Task: estimate the r²SCAN result for the (001) surface of PtAg2 (P2/m) (12.3 Å film).
Answer: mean nearest-neighbour (NN) spacing 2.758 Å, height difference between the highest and lowest nuclei in the film 11.44 Å and separation of the closest pair of atoms 2.731 Å

Q: What does GGA-PBEsol give for ScZrRuCo(110) surface (#99) (9.0 Å thin film)?
A: The mean nearest-neighbour (NN) spacing is 2.607 Å, the height difference between the highest and lowest nuclei in the film is 6.777 Å and the separation of the closest pair of atoms is 2.483 Å.

Task: estimate the HSE result for the (010) surface of Rb2NaMnO4 (P21/m) (14.9 Å film).
Answer: mean nearest-neighbour (NN) spacing 2.044 Å, height difference between the highest and lowest nuclei in the film 14.11 Å and separation of the closest pair of atoms 1.656 Å

Task: estimate the r²SCAN result for Mg3ZnAl3Ge2(10-10) surface (#189) (17.5 Å thin film).
Answer: mean nearest-neighbour (NN) spacing 2.639 Å, height difference between the highest and lowest nuclei in the film 16.02 Å and separation of the closest pair of atoms 2.554 Å

Q: What does r²SCAN give for ordered InAs0.4Sb0.6(100) surface (#44) (9.0 Å thin film)?
A: The mean nearest-neighbour (NN) spacing is 2.692 Å, the height difference between the highest and lowest nuclei in the film is 7.595 Å and the separation of the closest pair of atoms is 2.619 Å.

Q: What does r²SCAN give for MgTiIrPt(100) surface (#119) (6.2 Å thin film)?
A: The mean nearest-neighbour (NN) spacing is 2.627 Å, the height difference between the highest and lowest nuclei in the film is 4.944 Å and the separation of the closest pair of atoms is 2.566 Å.

Task: estimate the r²SCAN result for AgAl(001) surface (#11) (6.6 Å thin film).
Answer: mean nearest-neighbour (NN) spacing 2.668 Å, height difference between the highest and lowest nuclei in the film 5.338 Å and separation of the closest pair of atoms 2.636 Å

Q: What does r²SCAN give for BaPtSi3(100) surface (#107) (11.0 Å thin film)?
A: The mean nearest-neighbour (NN) spacing is 2.620 Å, the height difference between the highest and lowest nuclei in the film is 9.177 Å and the separation of the closest pair of atoms is 2.353 Å.

Task: estimate the r²SCAN result for Ta2Mo5(10-11) surface (#166) (11.4 Å thin film).
Answer: mean nearest-neighbour (NN) spacing 2.638 Å, height difference between the highest and lowest nuclei in the film 10.43 Å and separation of the closest pair of atoms 2.527 Å

Q: What does r2SCAN+D3(BJ) give for an atomically thin sheet of TaSn3S4Se4 (#6) (1 monolayer)?
A: The mean nearest-neighbour (NN) spacing is 2.544 Å, the geometric thickness (center to center of the outermost atoms) is 3.208 Å, the a-axis length is 6.480 Å and the cell parameter along the b axis is 7.486 Å.

Q: What does GGA-PBEsol give for HfFeNiSi2(100) surface (#119) (7.4 Å thin film)?
A: The mean nearest-neighbour (NN) spacing is 2.326 Å, the height difference between the highest and lowest nuclei in the film is 5.885 Å and the separation of the closest pair of atoms is 2.182 Å.

Task: estimate the r²SCAN result for the (10-10) surface of CaAgBi (P63mc) (16.7 Å film).
Answer: mean nearest-neighbour (NN) spacing 2.945 Å, height difference between the highest and lowest nuclei in the film 15.58 Å and separation of the closest pair of atoms 2.802 Å